Calculated properties

initially bare 4H-SiC(11$\bar{2}$0) after adsorption of 11.2 F per nm², removal of one surface atom as CF4(g), in-plane supercell area: 1.07 nm2 | RPBE//r²SCAN+rVV10 (remark: not checked against measurements; a rebuilt layer, which a real surface needn't reach; an upper bound) | removal energy (at the easiest site found, with any ligands taken from the surface): 7.06 eV
TiO$_2$-terminated tetragonal SrTiO$_3$(001), initially bare, with 9.9 O per nm² each replaced by 2 F, removal of one surface atom as SrF2(g), in-plane supercell area: 1.21 nm2 | RPBE//r²SCAN+rVV10 (remark: not checked against measurements; a rebuilt layer, which a real surface needn't reach; an upper bound; the slab may be too thin) | removal energy (at the easiest site found, with any ligands taken from the surface): 3.74 eV
rearranged m-ZrO$_2$(001) slab with HBr adsorbed on the bare surface at an areal density of 11.2 nm⁻², removal of one surface atom as H2O(g), in-plane supercell area: 1.07 nm2 | r²SCAN+rVV10 (remark: not checked against measurements; a rebuilt layer, which a real surface needn't reach; an upper bound) | removal energy (at the easiest site found, with any ligands taken from the surface): 1.55 eV
initially unpassivated, dimerized silicon (100) in the buckled p(2×2) structure, after adsorbing 8.5 iodine atoms per nm², removal of one surface atom as SiI4(g), in-plane supercell area: 1.18 nm2 | RPBE//r²SCAN+rVV10 (remark: not checked against measurements; a rebuilt layer, which a real surface needn't reach; an upper bound) | removal energy (at the easiest site found, with any ligands taken from the surface): -0.80 eV
Ge(100)-(2×1), with one Cl on each dimer atom, after adsorbing 18.8 O per nm², removal of one surface atom as GeCl(g), 1.28 nm² cell | HSE06//r²SCAN+rVV10 (remark: not checked against measurements; a rebuilt layer, which a real surface needn't reach; an upper bound) | removal energy (at the easiest site found, with any ligands taken from the surface): 3.03 eV
GaN(0001) with every outermost Ga singly capped (NH$_2$:NH$_3$ = 3:1), after adsorptive uptake of 1.0 HCl nm⁻², removal of one surface atom as NH3(g), in-plane supercell area: 1.05 nm2 | RPBE//r²SCAN+rVV10 (remark: not checked against measurements; a rebuilt layer, which a real surface needn't reach; an upper bound; the polar slab has an unscreened field) | removal energy (at the easiest site found, with any ligands taken from the surface): 0.18 eV